Si (Ia-3), (211) surface, ending in half a plane of Si over Si by r²SCAN → outward relaxation of surface Si atoms relative to the slab center -1.09 angstrom
TaNb4C5 (Immm), (011) surface, ending in half a plane of C over Nb, C, Nb, C and Ta by r²SCAN → outward relaxation of surface C atoms relative to the slab center -0.08 angstrom
HfGe(110) surface (Fm-3m), top layer half a plane of HfGe, then HfGe by r²SCAN → outward relaxation of surface Hf atoms relative to the slab center -0.35 angstrom, outward relaxation of surface Ge atoms relative to the slab center 0.08 angstrom
barium digermanate(133) surface (Cmce), top layer 2 O (out of Ba2O10), then Ba2O8 (out of Ba2O10) and 4 Ge by r²SCAN → outward relaxation of surface O atoms relative to the slab center -0.04 angstrom
Cu2SiS3(100) surface (Cmc21), top layer CuS, then SiS by r²SCAN → outward relaxation of surface Cu atoms relative to the slab center -0.57 angstrom, outward relaxation of surface S atoms relative to the slab center 0.07 angstrom
potassium selenate tellurate(11-1) surface (C2/c), top layer KO (out of KO2), then O (out of OSe), Se (out of OSe), O, H, O (out of KO2) and 2 H by r²SCAN → outward relaxation of surface O atoms relative to the slab center -0.09 angstrom, outward relaxation of surface K atoms relative to the slab center -0.26 angstrom
rubidium tetracyanoplatinate(II) (Imma), (001) surface plane, top layer 2 N, then half a plane of Rb and 2 C by r²SCAN → outward relaxation of surface N atoms relative to the slab center 0.01 angstrom
Tl3Gd(110) surface (Pm-3m), top layer half a plane of Tl, then GdTl by r²SCAN → outward relaxation of surface Tl atoms relative to the slab center -0.04 angstrom
Ga3Ir(111) surface (P42/mnm), top layer half a plane of Ga, then Ga by r²SCAN → outward relaxation of surface Ga atoms relative to the slab center -0.76 angstrom
SnMg2GeN4(110) surface (Pmn21), top layer SnN, then Mg by r²SCAN → outward relaxation of surface N atoms relative to the slab center -0.01 angstrom, outward relaxation of surface Sn atoms relative to the slab center -0.25 angstrom
MnSrSbF(110) surface (P4/nmm), top layer half a plane of MnF, then SrSb by r²SCAN → outward relaxation of surface Mn atoms relative to the slab center -0.19 angstrom, outward relaxation of surface F atoms relative to the slab center -0.36 angstrom
KMnF4·H2O(10-1) surface (C2/c), top layer H, then HO by r2SCAN+U → outward relaxation of surface H atoms relative to the slab center -0.06 angstrom